HSE06 run on C17H18N2O (P21, No. 4) finished: theoretical min. direct gap = 5.02 eV, theoretical band gap with SOC = 5.02 eV
HSE06 run on Sr4GeP4 (P-43n, No. 218) finished: theoretical min. direct gap = 1.75 eV, theoretical band gap with SOC = 1.73 eV
HSE06 run on Na2TiSb2S6 (C2/m, No. 12) finished: theoretical min. direct gap = 1.13 eV, theoretical band gap with SOC = 1.01 eV, theoretical lowest direct energy gap with spin–orbit effects = 1.10 eV
HSE06 run on Rb3Sc3HfS8 (R-3m, No. 166) finished: theoretical min. direct gap = 2.50 eV, theoretical band gap with SOC = 2.45 eV, theoretical lowest direct energy gap with spin–orbit effects = 2.45 eV
HSE06 run on Cs2TlYF6 (Fm-3m) finished: theoretical min. direct gap = 6.30 eV, theoretical band gap with SOC = 5.77 eV, theoretical lowest direct energy gap with spin–orbit effects = 5.90 eV
HSE06 run on GeAsP (P21, No. 4) finished: theoretical min. direct gap = 1.92 eV, theoretical band gap with SOC = 1.42 eV
HSE06 run on SrYAuS3 (P21/m, No. 11) finished: theoretical min. direct gap = 0.88 eV, theoretical band gap with SOC = 0.84 eV, theoretical lowest direct energy gap with spin–orbit effects = 0.84 eV
HSE06 run on RbCd2F5 (Immm, No. 71) finished: theoretical min. direct gap = 5.86 eV, theoretical band gap with SOC = 5.52 eV
HSE06 run on NaTl2F7 (R-3m) finished: theoretical min. direct gap = 4.12 eV, theoretical band gap with SOC = 3.58 eV, theoretical lowest direct energy gap with spin–orbit effects = 4.11 eV
HSE06 run on Cs2Be2AsP (Cm, No. 8) finished: theoretical min. direct gap = 2.56 eV, theoretical band gap with SOC = 2.25 eV
HSE06 run on Ba2AgInO4 (P4/mmm, No. 123) finished: theoretical min. direct gap = 3.20 eV, theoretical band gap with SOC = 2.48 eV
HSE06 run on CaVO(AsO4) (P21, No. 4) finished: theoretical min. direct gap = 2.33 eV
HSE06 run on ZnNpO4 (Cmmm, No. 65) finished: theoretical min. direct gap = 3.26 eV
HSE06 run on CsNaTiS3 (C2/c, No. 15) finished: theoretical min. direct gap = 2.33 eV, theoretical band gap with SOC = 2.33 eV
HSE06 run on BaCuCrS3 (Cmcm, No. 63) finished: theoretical min. direct gap = 1.14 eV
HSE06 run on Nb4Co5Bi5 (I-4, No. 82) finished: theoretical min. direct gap = 1.61 eV, theoretical band gap with SOC = 1.27 eV, theoretical lowest direct energy gap with spin–orbit effects = 1.59 eV
HSE06 run on LiCeTiO4 (P4/nmm, No. 129) finished: theoretical min. direct gap = 1.57 eV
HSE06 run on LiVCl2F4 (I4/mmm, No. 139) finished: theoretical min. direct gap = 2.29 eV, theoretical band gap with SOC = 2.29 eV
HSE06 run on NaAcSe2 (I41/amd, No. 141) finished: theoretical min. direct gap = 3.15 eV, theoretical band gap with SOC = 2.95 eV, theoretical lowest direct energy gap with spin–orbit effects = 2.99 eV
HSE06 run on YAgSnS3 (P21/m, No. 11) finished: theoretical min. direct gap = 1.90 eV, theoretical band gap with SOC = 1.86 eV, theoretical lowest direct energy gap with spin–orbit effects = 1.88 eV
HSE06 run on MgNiCl4 (Imma) finished: theoretical min. direct gap = 4.52 eV
r²SCAN+U run on Ca2CrO4Cl (Pbcm) finished: theoretical min. direct gap = 0.59 eV
r²SCAN+rVV10 run on PbAs4Te7 (P-3m1) finished: theoretical min. direct gap = 0.54 eV, theoretical band gap with SOC = 0.16 eV
HSE06 run on Ba4SnP4 (P42/nmc, No. 137) finished: theoretical min. direct gap = 1.06 eV, theoretical band gap with SOC = 1.05 eV, theoretical lowest direct energy gap with spin–orbit effects = 1.05 eV
r2SCAN run on FrRh(SO4)2 (P-1, No. 2) finished: theoretical min. direct gap = 2.21 eV, theoretical band gap with SOC = 2.04 eV, theoretical lowest direct energy gap with spin–orbit effects = 2.20 eV
HSE06 run on CsHfCl14 (P1, No. 1) finished: theoretical min. direct gap = 1.43 eV, theoretical band gap with SOC = 1.41 eV
r2SCAN run on AgCrO4 (P21/c) finished: theoretical min. direct gap = 0.47 eV
r2SCAN run on LaRhO3 (Imma, No. 74) finished: theoretical min. direct gap = 0.72 eV [experiment: LaRhO3 (Pnma): band gap = 1.35 eV]
HSE06 run on KFe2S2 (I4/mmm, No. 139) finished: theoretical min. direct gap = 1.51 eV
HSE06 run on C17H14CuN5S (P-1, No. 2) finished: theoretical min. direct gap = 2.84 eV, theoretical band gap with SOC = 2.83 eV
HSE06 run on K2TlLaO4 (P2/m, No. 10) finished: theoretical min. direct gap = 2.57 eV, theoretical band gap with SOC = 2.32 eV, theoretical lowest direct energy gap with spin–orbit effects = 2.57 eV
HSE06 run on TlSrTbBr6 (P-31c, No. 163) (remark: 4f levels left out) finished: theoretical min. direct gap = 4.76 eV, theoretical band gap with SOC = 4.37 eV, theoretical lowest direct energy gap with spin–orbit effects = 4.43 eV